Calculated properties

Compound; Case; Theory; Remark; Result
amorphous In-Ga-Zn oxide (In:Ga:Zn = 10:1:1); "In atom (bonded to 4 O; 3.13 Å from the defect) at interstitial H (charge -1; as H on metal; nearest metals In at 1.8 Å, In at 2.7 Å, In at 2.7 Å, In at 3.1 Å and In at 3.1 Å)"; r²SCAN; "such values missed their lab check, which had only other elements; a learned potential made the glass; usually not the lowest form at this charge"; "¹¹⁵In nuclear quadrupole coupling constant (C_Q) 270 MHz; quadrupole asymmetry parameter η 0.66"
InGaZnO4 (amorphous, quench rate = 3 K/ps); "In atom (with a share of the trapped electrons; neighbours O at 2.11, 2.26, 2.28 and 2.52 Å; nearest metal Ga at 2.64 Å; 2.87 Å from the defect) at interstitial H (charge -1; as a hydroxyl; nearest metals Ga at 2.4 Å, Ga at 2.4 Å, In at 2.6 Å, In at 2.7 Å and In at 2.9 Å)"; HSE06 on r²SCAN geometries; "such values missed their lab check, which had only other elements; a learned potential made the glass; metals trap two of the electrons, and in HSE06 such forms are almost never as stable as charge +1"; "¹¹⁵In nuclear quadrupole coupling constant (C_Q) -441 MHz; quadrupole asymmetry parameter η 0.63"
In2O3 (amorphous); "In atom (bonded to 6 O; 3.98 Å from the defect) at an O vacancy (charge 0; the missing O was bonded to 3 In; nearest metals In at 1.9 Å, In at 2.4 Å, In at 3.1 Å, In at 3.7 Å and In at 3.8 Å)"; LAK on r²SCAN geometries; "such values missed their lab check, which had only other elements; a learned potential made the glass; the structure isn't a minimum in HSE06; it may ionize in a larger cell; includes a lasting rearrangement of the glass"; ¹¹⁵In nuclear quadrupole coupling constant (C_Q) -156 MHz
amorphous multicomponent oxide with In, Ga and Zn cations in a mole ratio of 3:1:2; "In atom (with a share of the trapped electrons; neighbours O at 2.13, 2.16, 2.23 and 2.34 Å; nearest metal Ga at 2.55 Å; 1.88 Å from the defect) at an O vacancy (charge 0; the missing O was bonded to 1 In, 1 Ga and 2 Zn; nearest metals Ga at 1.7 Å, In at 1.9 Å, Zn at 2.4 Å, Zn at 2.9 Å and Zn at 2.9 Å)"; r²SCAN; "such values missed their lab check, which had only other elements; a learned potential made the glass; includes a lasting rearrangement of the glass; the sign means little, as η is near 1"; "¹¹⁵In nuclear quadrupole coupling constant (C_Q) 357 MHz; quadrupole asymmetry parameter η 0.89"
amorphous indium-gallium oxide (3:1 In:Ga); "In atom (bonded to 6 O; 2.66 Å from the defect) at an O vacancy holding two H (charge +2; as one H on metal and a hydroxyl; the missing O was bonded to 1 In and 2 Ga; nearest metals In at 1.8 Å, Ga at 1.8 Å, Ga at 2.7 Å, Ga at 2.9 Å and Ga at 3.5 Å)"; r²SCAN; "such values missed their lab check, which had only other elements; a learned potential made the glass"; "¹¹⁵In nuclear quadrupole coupling constant (C_Q) 140 MHz; quadrupole asymmetry parameter η 0.56"
amorphous In-Ga-Zn oxide (In:Ga:Zn = 4:2:3); In atom (bonded to 6 O at 2.06 to 2.44 Å), defect-free, quenched sample 5; r²SCAN; "such values missed their lab check, which had only other elements; a learned potential made the glass; the sign means little, as η is near 1"; "¹¹⁵In nuclear quadrupole coupling constant (C_Q) -314 MHz; quadrupole asymmetry parameter η 0.93"
amorphous multicomponent oxide with In, Ga and Zn cations in a mole ratio of 3:1:1; In atom (bonded to 5 O at 2.06 to 2.32 Å), no defects, quench #1; LAK on r²SCAN geometries; "such values missed their lab check, which had only other elements; a learned potential made the glass; the sign means little, as η is near 1"; ¹¹⁵In nuclear quadrupole coupling constant (C_Q) -207 MHz
amorphous indium-gallium oxide (1:1 In:Ga); "In atom (bonded to 6 O; 2.07 Å from the defect) at an O vacancy (charge +2; the missing O was bonded to 4 In; nearest metals In at 2.1 Å, In at 2.2 Å, In at 2.5 Å, In at 2.7 Å and Ga at 3.7 Å)"; LAK on r²SCAN geometries; "such values missed their lab check, which had only other elements; a learned potential made the glass"; ¹¹⁵In nuclear quadrupole coupling constant (C_Q) 103 MHz
amorphous multicomponent oxide with In, Ga and Zn cations in a mole ratio of 2:1:1; "In atom (bonded to 5 O; 3.51 Å from the defect) at an O vacancy holding one H (charge -1; as H on metal; the missing O was bonded to 4 In; nearest metals In at 1.9 Å, In at 2.4 Å, In at 2.7 Å, In at 2.9 Å and In at 3.5 Å)"; r²SCAN; "such values missed their lab check, which had only other elements; a learned potential made the glass; it may ionize in a larger cell; metals trap two of the electrons, and in HSE06 such forms are almost never as stable as charge +1"; "¹¹⁵In nuclear quadrupole coupling constant (C_Q) 206 MHz; quadrupole asymmetry parameter η 0.39"
amorphous multicomponent oxide with In, Ga and Zn cations in a mole ratio of 3:2:1; "In atom (bonded to 5 O; 3.49 Å from the defect) at interstitial H (charge +1; as a hydroxyl; nearest metals Ga at 2.4 Å, Ga at 2.7 Å, In at 2.8 Å, Ga at 3.1 Å and Ga at 3.4 Å)"; r²SCAN; "such values missed their lab check, which had only other elements; a learned potential made the glass"; "¹¹⁵In nuclear quadrupole coupling constant (C_Q) 232 MHz; quadrupole asymmetry parameter η 0.37"
amorphous In-Zn oxide (In:Zn = 1:1); "In atom (bonded to 5 O; 2.10 Å from the defect) at an O vacancy (charge +2; the missing O was bonded to 2 In and 1 Zn; nearest metals In at 2.0 Å, In at 2.1 Å, Zn at 2.8 Å, Zn at 3.3 Å and Zn at 3.5 Å)"; HSE06 on r²SCAN geometries; "such values missed their lab check, which had only other elements; a learned potential made the glass; the sign means little, as η is near 1"; ¹¹⁵In nuclear quadrupole coupling constant (C_Q) 222 MHz